{"formula": "thermal ALD of PtSi on Si-terminated PtSi(011) (axes b < a < c) from Pt(MeCp)(CH3)3, then SiH4", "case": "doses: 10 Pa for 2 s then 100 Pa for 10 s, with 5 s purges", "xc": "a mean-field microkinetic model on r2SCAN+rVV10//rev-vdW-DF2 (worse than guessing on published processes)", "remark": "this model missed its lab check; growth from the precursor alone may be false; the model has no sink for the precursor's carbon, so any that stays limits growth; saturation is unsure, as dense layers rebuild the surface; no growth of PtSi, with solid SiC favoured; that may be false, as this functional puts deposition too far uphill", "net GPC (Pt, 100 °C) [atoms/nm²]": 0.00, "net GPC (Si, 100 °C) [atoms/nm²]": 0.00, "net GPC (Pt, 200 °C) [atoms/nm²]": 0.00, "net GPC (Si, 200 °C) [atoms/nm²]": 0.00, "net GPC (Pt, 300 °C) [atoms/nm²]": 0.00, "net GPC (Si, 300 °C) [atoms/nm²]": 0.00}